Computed values

At the DFT-r2SCAN level, Sr2MnWO6 in P21/c, No. 14 shows an E_form of -2.80 eV/atom. At the r²SCAN+U level, gallium vanadate in P-1, No. 2 shows an E_form of -2.23 eV/atom.